Computed values

GGA-PBE gives Sb substituting for Sn in SnGe7 (space group Pmm2) (1 in 4) a computed gap between filled and empty levels of 0.000 eV.